Computed values

SnAlAg₂Se₄ [No. 82]; r2SCAN+rVV10; mean Bader charge on silver atoms: 0.33 e; mean Bader charge on aluminum atoms: 2.21 e; mean Bader charge on tin atoms: 1.06 e; mean Bader charge on selenium atoms: -0.98 e
Dy₃Si₂O₆Cl₅ [No. 12]; r²SCAN; mean Bader charge on dysprosium atoms: 2.23 e; mean Bader charge on silicon atoms: 3.34 e; mean Bader charge on oxygen atoms: -1.61 e; mean Bader charge on chlorine atoms: -0.74 e
AsTe [No. 2]; r2SCAN+rVV10; mean Bader charge on arsenic atoms: 0.06 e; mean Bader charge on tellurium atoms: -0.06 e
In₃CuBa [No. 107]; r²SCAN; mean Bader charge on barium atoms: 1.22 e; mean Bader charge on copper atoms: -0.50 e; mean Bader charge on indium atoms: -0.24 e